r²SCAN+D3(BJ) gives K2MgH3F (Immm) a static permittivity of 6.6.

PBEsol predicts that ordered Rb2Se0.5S2.5 (Cm) (remark: doubtful) has a static permittivity of 7.9.

LDA predicts that CaGa2O4 (Fd-3m) has a static permittivity of 10.8. In the lab, CaGa2O4 (phase not stated) shows a static permittivity of 10.6 (ceramic, microwave frequency, sintered at 1275 C).

r2SCAN predicts that BeNaAgSiSe4 (I-4) (uniaxial strain ε = -2.4% along [110]) has a static permittivity of 8.8.